MACE-MPA-0 (machine-learned potential) gives tetragonal ScCo2Ag [P4/mmm] a bulk modulus of 129 GPa.
LDA gives cubic Y3GaN [Pm-3m] a bulk modulus of 103 GPa.